Simulation summary

Ga on As's site near the interface of Al2O3 on cation-terminated In0.5Ga0.5As(001) (7.9 Å into the In0.5Ga0.5As from interface 2, the lower cation-terminated (001) face of In0.5Ga0.5As against Al2O3, at a site bonded to 2 Ga + 2 In) was studied in r2SCAN (remark: one site in one model; the same calculation in HSE06 missed its lab check), where its E(0/-1) − EV, with EV of In₀.₅Ga₀.₅As equals 0.19 eV.

Ga-for-As substitution near the interface of pseudomorphic In₀.₅Ga₀.₅As on InP(001) (in the In₀.₅Ga₀.₅As, 6.7 Å away from interface 1, site bonded to 2 gallium and 2 indium atoms) was studied in r2SCAN (remark: one site in one model; one charge is only metastable; the same calculation in HSE06 missed its lab check), where its E(0/-1) − EV, with EV of In₀.₅Ga₀.₅As equals 0.23 eV and its E(-1/-2) − EV, with EV of In₀.₅Ga₀.₅As equals 0.56 eV.